Calculated properties

C on O's site with added H near the interface of amorphous Al2O3 on bixbyite In2O3(001) (0.4 Å into the amorphous Al2O3 from interface 1) was studied in HSE06 (remark: one site in one model; includes a wider rearrangement of the stack; the passivant doesn't stay bonded at the defect; an unsure charge correction; not checked against measurements), where its binding energy (positive if bound) relative to interstitial H 7.3 Å into the bixbyite In2O3 (Fermi level at the CBM of bixbyite In2O3) equals 0.73 eV.